* AlAs4B3 (#25), at p = 1.5 GPa: r²SCAN+D3(BJ) calculated band gap Eg 0.44 eV
* Co5Pd (#164), under uniaxial strain of -0.8% in the [1-100] direction: DFT (PBEsol) net magnetization 1.40 μB/atom